Compound & Space group & System & Method & Largest screened d-shell local moment in the paramagnetic phase [Bohr magnetons] & Largest instantaneous d-shell magnetic moment [Bohr magnetons] & Quasiparticle mass enhancement \\
\hline
orthorhombic SrPdS$_{2}$O & Cmcm & in the unit cell of SrNiS$_{2}$O & PBEsol+DMFT & 0.121 & 0.951 & 1.093 \\
hexagonal Ru$_{2}$MoCrN$_{4}$ & P$\bar{6}$m2 & - & PBEsol+DMFT & 0.278 & 1.928 & 1.263 \\